B on Ga's site next to interstitial H in zinc-blende GaAs (space group F-43m) (in its lowest form at each charge) was studied in HSE06, where its thermodynamic transition level ε(0/-1) relative to the valence band maximum at a hydrostatic volumetric strain of -1.5% equals 0.529 eV, its thermodynamic transition level ε(0/-1) relative to the valence band maximum at a hydrostatic volumetric strain of +1.5% equals 0.613 eV, its charge transition level ε(0/-1) relative to the VBM at -2% biaxial strain in the (001) plane, most favorable defect orientation equals 0.428 eV, its charge transition level ε(0/-1) relative to the VBM at +2% biaxial strain in the (001) plane, most favorable defect orientation equals 0.499 eV, its Fermi level above E_V at which the stable charge state changes between 0 and -1, for the lowest-energy defect orientation at -1% strain under uniaxial stress along [110] equals 0.505 eV and its Fermi level above E_V at which the stable charge state changes between 0 and -1, for the lowest-energy defect orientation at +1% strain under uniaxial stress along [110] equals 0.563 eV. Within PBEsol, ZrO2:Y (monoclinic P21/c, 12.5 cat.% Y, compensating V_O at 3.12% of O sites, dopants sequentially filling adjacent cation planes ⊥ polar-phase c axis) (stress-free, Zr28Y4O62 cell) (remark: not checked against measurements; the polar phase is strongly distorted) is found to have an energy relative to the polar orthorhombic Pca2_1 phase of -21.1 meV per formula unit. the product complex of the gas-phase ligand exchange CuCl + Al(N(CH3)2)3 → Cu(N(CH3)2) + Al(N(CH3)2)2Cl (singlet) was studied in PW6B95-D3(BJ)//ωB97X-D3(BJ) (remark: not checked against measurements), where its H_rel (298 K, separated reactants as zero) equals -183.4 kJ/mol. Al0.67Sc0.33N (wurtzite), B content 16.7% of cation sites ((0001) film at +2% biaxial strain, one quasi-random Al24Sc16B8N48 cell) was studied in r²SCAN+rVV10, where its effective coordination of N atoms equals 2.7 and its mean bond distance of N to its bonded neighbours equals 1.770 angstrom.